Simulation summary

| Compound | Symmetry | Case | Method | Remark | Result |
|---|---|---|---|---|---|
| bilayer of GaSe-type GaInS2 (S-Ga-In-S from the bottom) in AbbA BccB stacking | - | stacking notation starts at the bottom, capitals mark anions | rev-vdW-DF2 with spin-orbit coupling | not checked against measurements | valence band edge vs. the vacuum level above the top surface (at 0.21 of the way along Γ→K) -6.535 eV; wavefunction weight on layer 1 from the bottom at the valence band edge Ev 30 %; wavefunction weight on layer 2 from the bottom at the valence band edge Ev 70 %; CBM energy at the Γ point referenced to the top-surface vacuum level -5.210 eV; layer 1 contribution to the CBM (layers counted from the bottom) 75 %; layer 2 contribution to the CBM (layers counted from the bottom) 25 % |
| hexagonal GaN | P63mc | substitutional Ca on the Ga site at a pure-screw threading dislocation (b = c), [0001] Burgers vector, [0001] line, energetically preferred core among those found, defect–defect distance along the line 10.4 Å | HSE06 on r2SCAN geometries | the same calculation in r2SCAN missed its lab check in Si | defect–dislocation interaction energy at EF = Eg/2 above the VBM, attraction counted as positive, charge 0 at the core and -1 in bulk 1.94 eV; dislocation binding energy of the defect with charge +1, positive if attractive 4.85 eV; dislocation binding energy of the defect with charge 0, positive if attractive 3.29 eV; dislocation binding energy of the defect with charge -1, positive if attractive 1.73 eV |
| rhombohedral LiTaO3 | R3c | LiNbO3-type phase, biaxial tension in (0001), εxx = εyy, σzz = 0, z normal to the plane | DFT-r2SCAN | the structure may change to another form before the highest stress; past the first instability in r2SCAN | minimum phonon frequency over q-points commensurate with a small supercell at a biaxial strain of 10.5% (excluding acoustic modes at Γ, imaginary given as negative) -2.56 THz; minimum phonon frequency over q-points commensurate with a small supercell at a biaxial strain of 12% (excluding acoustic modes at Γ, imaginary given as negative) -2.85 THz; minimum phonon frequency over q-points commensurate with a small supercell at a biaxial strain of 13.2% (excluding acoustic modes at Γ, imaginary given as negative) -2.97 THz; minimum phonon frequency over q-points commensurate with a small supercell at a biaxial strain of 20% (excluding acoustic modes at Γ, imaginary given as negative) -6.16 THz |
| NiAl deposition on Al-terminated NiAl(100) by thermal ALD with alternating exposures to first Ni(CH2CHCH2)2 and then AlH3(N(CH3)3) | - | doses: 10 Pa for 2 s then 100 Pa for 10 s, with 5 s purges | a mean-field microkinetic model on RPBE//rev-vdW-DF2 (worse than guessing on published processes) | this model missed its lab check; growth from the precursor alone may be false; the model has no sink for the precursor's carbon, so any that stays limits growth; saturation is unsure, as dense layers rebuild the surface; the cycles deposit an excess of the co-reactant's metal, off the film's composition; the co-reactant alone keeps depositing its own metal | net Al loading per cycle at T = 300 °C 1e+06 atoms/nm²; net Ni loading per cycle at T = 300 °C 1.4 atoms/nm²; net Al loading per cycle at T = 400 °C 3.7e+06 atoms/nm²; net Ni loading per cycle at T = 400 °C 2.1 atoms/nm² |
| amorphous InGaZnO_x (In/Ga/Zn molar ratio 2/1/2) | - | Zn atom (neighbours O at 1.98, 2.02 and 2.07 Å; H at 1.67 Å; nearest metal Zn at 2.66 Å; 1.67 Å from the defect) at interstitial H (charge -1; as H on metal; nearest metals Zn at 1.7 Å, Zn at 1.7 Å, In at 3.2 Å, In at 3.2 Å and Zn at 3.5 Å) | LAK on r2SCAN geometries | such values missed their lab check; a learned potential made the glass; usually not the lowest form at this charge | ⁶⁷Zn C_Q -12.9 MHz; electric field gradient asymmetry parameter 0.69 |
| Si–O bond cleavage in Si(OSiH3)2F-OSiH3 (a cluster model of SiO2) by F⁻ in aqueous solution | - | explicit solvation by 3 further H2O, 1 mol dm⁻³ etchant, by an associative mechanism | LC-ωPBE-D3(BJ)/SMD//B3LYP-D4 | this method missed its lab check | Gibbs free energy change for forming the intermediate adduct from the separated reactants at 25 °C 13.0 kJ/mol |
| reaction 7 Al(CH3CH(CH2)CH3)3(g) + ZrI4(g) → ZrAl3(s) + 4 Al(CH3CH(CH2)CH3)2I(g) + 13 CH3C(CH2)CH3(g) + 13/2 H2(g) | - | - | rev-vdW-DF2 | this method missed its lab check, putting depositions too far uphill | electronic energy change of the reaction, ΔE 7.70 eV; thermodynamic driving force as ΔG of reaction at 200 °C, each gas at 1 bar -5.15 eV; thermodynamic driving force as ΔG of reaction at 300 °C, each gas at 1 bar -7.44 eV; thermodynamic driving force as ΔG of reaction at 400 °C, each gas at 1 bar -9.74 eV |
| monoclinic HfO2 | P21/c | F at the O position paired with Sn at the Hf position (F_O–Sn_Hf), charge 0, spin 1/2, on the O site with 3 Hf at a mean 2.08 Å, about C1 symmetry, nucleus: Sn with 5 O at 2.05 to 2.32 Å and 1 F at 2.34 Å, part of the defect and with the most spin | DD-PBE0 on HSE06 geometries | this charge is never the stable one | atomic spin population (Voronoi partitioning) 0.415 electrons |
| second transition state in the aqueous cleavage of the Si-O bond of SiF-O at a corner of the cube Si8O12, whose other corners bear H (a cluster model of SiO2) by HF with H3O⁺ | - | 3 further explicit waters, etchant at 1 mol/L, its parts already together, associative path; at this point: Si-O breaks and H transfer | B3LYP-D4/C-PCM | - | Si–O(leaving group) distance 1.886 angstrom; absolute value of the imaginary frequency 525 1/cm |
| pristine Ge(001)(2×1) | - | band of the symmetric As-H stretch of AsH2 bonded to Ge (one mode per cell) at the reacting site after the step AsH3(g) → AsH2* + H* (at the two atoms of one dimer (bare Ge and bare Ge)), computational cell 2.6 nm² in area | r2SCAN+rVV10 | the product may have lower forms | vibrational frequency in the harmonic approximation 2129 1/cm; anharmonic frequency (Morse estimate) 2049 1/cm; vibrational wavenumber in the harmonic approximation with hydrogen exchanged for deuterium 1515 1/cm |
| MgO | - | Ti at the Mg position paired with a vacant Mg site (Ti_Mg–Va_Mg), charge -1, spin 1/2, about Cs symmetry, nucleus: O with 1 Ti at 2.10 Å and 5 Mg at 2.11 to 2.12 Å, 2.1 Å from the atom with the most spin, mean of 2 alike | PBEsol on HSE06 geometries | - | isotropic hyperfine parameter a for ¹⁷O 1.76 MHz; axial component of the ¹⁷O hyperfine tensor, (A∥ − A_iso)/2 -4.20 MHz; ¹⁷O quadrupolar coupling constant CQ 0.85 MHz; atomic spin population (Voronoi partitioning) 0.032 electrons |
| baddeleyite (ZrO2) | - | La at the Zr position paired with Ta at the Zr position (La_Zr–Ta_Zr), charge -1, spin 1/2, about C1 symmetry, nucleus: La with 7 O at 2.27 to 2.46 Å, part of the defect, 3.38 Å from the atom with the most spin | DFT-HSE06 | hardly checked against measurements for such a metal; the isotropic part lacks core polarization | ¹³⁹La Fermi contact hyperfine coupling 0.76 MHz; anisotropic HF constant b of ¹³⁹La (defined by A∥ = a + 2b) 0.58 MHz |